DFT results

V_O in a monoclinic-HfO2(010) stack between Mo(110) electrodes, 9.2 Å from the electrode's outer plane at interface 1, in the monoclinic HfO2, at a site bonded to 4 Hf, 9.4×10¹³ per cm² by r²SCAN (remark: one site in one model) => charge state adopted at the electrode's Fermi energy 0.00 e, Bader electrons gained by the electrode from the defect 0.00, shortest distance between Hf atoms across the vacancy 3.39 Å